First-principles data

optB88-vdW run on orthorhombic V5Pt (space group Cmmm) finished: formation enthalpy = -0.3 eV/atom
rVV10 run on monoclinic Sn2PtWS3Se5 (space group Pm) finished: volume = 24 A^3/atom
r2SCAN run on hexagonal Lu2TeSeH2 (space group P-6m2), 1 + 1 superlattice finished: mean electronic dielectric constant ε_∞ = 9.147, static refractive index n(0) averaged over directions = 3.024
r2SCAN run on KCd2InTeSe3 (space group Cm) finished: m_h* (harmonic average over directions) = 0.409 m₀, maximum zone-centre vibrational frequency of the computational cell = 213.2 1/cm
r²SCAN+D4 run on tetragonal ordered In0.25Ga0.25Al0.5Sb (space group P-4m2) finished: m_h* (harmonic average over directions) = 0.134 m₀
r2SCAN run on tetragonal ordered In0.4Al0.6As (space group I-4m2) finished: formation enthalpy = -0.5 eV/atom
PBEsol0 run on rhombohedral ZnHfO3 (space group R-3) finished: volume = 11 A^3/atom
HSE06 run on rhombohedral ordered AlP0.5Sb0.5 (space group R3m) finished: calculated E_gap = 1.0 eV
PBEsol run on rhombohedral Sc3In3GaN7 (space group R3m) finished: effective mass of electrons = 0.33 m₀
PBEsol run on orthorhombic ordered Ba0.25Sr0.75HN (space group Imm2) finished: volume = 15 A^3/atom
rigid-ion Morse (force field) run on cubic ordered Ni2Sn0.5Si0.5O4 (space group F-43m), at 8 GPa (remark: without LO-TO splitting) finished: ω_max(Γ) = 973 1/cm
r2SCAN run on trigonal Ga3PSb2 (space group P3m1) finished: lowest ω_opt(Γ) (< 0 if imaginary) = 44.38 1/cm
OFR2 run on hexagonal BaPtAs (space group P-6m2) finished: volume = 25 A^3/atom
HSE12 run on orthorhombic Li5AgCu4 (space group Cmmm), -0.75% uniaxial strain along [100] finished: volume = 14 A^3/atom
r2SCAN run on rhombohedral CaMgPt2O6 (space group R3) finished: m_h* (harmonic average over directions) = 1.974 m₀
HSE06 run on Ti8Fe3Ni (space group P422), on the lattice of Zr8Fe3Ni finished: average DOS within approximately ±0.4 eV of the Fermi level = 0.812 states/eV per atom